Simulation summary

| Formula | Case | Functional | mag. moment on the Al (atomic spheres, 67.09 fs) [Bohr magnetons] | mag. moment on the Al (atomic spheres, 84.18 fs) [Bohr magnetons] | mag. moment on the Al (atomic spheres, 99.18 fs) [Bohr magnetons] |
|---|---|---|---|---|---|
| initially bare Al(110), then modified (added O: 6.7 per nm²) | recoil ejection of Al from the surface, kick along the outward normal to the Al atom, which has 7 Al-Al and 4 Al-O bonds to the surface and lies 1.75 Å below the highest atom, 0.90 nm² cell at 0 K, one trajectory after a recoil of 8.683 eV | r2SCAN molecular dynamics | 0.00 | 0.06 | 0.08 |